Calculations on the (11-20) surface of Sn2GeSi (R3m) (4.3 Å film, hydrogen-capped) with PBEsol yield an electron affinity of 3.2 eV.
Calculations on a (001) thin film of copper (about 14 Å thick) with WC (remark: doubtful) yield an electronic DOS in a window of about ±0.2 eV centered on the Fermi energy of 0.315 states/eV per atom.